Simulation summary

Crystal; Case; Method; Result
gas-phase silylation Rh(acac)(cod) + Si2H6 → Rh(SiH3)(cod) + SiH3OC(CH3)(CHC(CH3)(O)); acac: acetylacetonate, cod: 1,5-cyclooctadiene; ωB97X-D3(BJ); "d(Rh-O) for the reacting bond of reactant 1 2.05 angstrom; BO_Mayer(Rh–O) of the reacting bond in reactant 1 0.70; q(Rh) (Hirshfeld, reactant 1) 0.34 e; r_Si–Si (reacting bond, reactant 2) 2.33 angstrom; Mayer bond index of the reacting Si–Si bond of the second reactant 0.95; Si Hirshfeld charge (reaction site, second reactant) 0.2 e"
gaseous RhOCl2⁻; triplet, anion of: dichlorooxorhodium; ωB97X-D3(BJ); "distance between Rh and O 1.679 angstrom; center-to-ligand Rh-Cl separation 2.327 angstrom; bond angle ∠(Cl–Rh–Cl) 145 deg; angle subtended at Rh by Cl and O 107 deg"